When Na₂Rb₃CsO₆ [Pmm2] is calculated with HSE06@PBE, the calculated bandgap energy is 2.47 eV.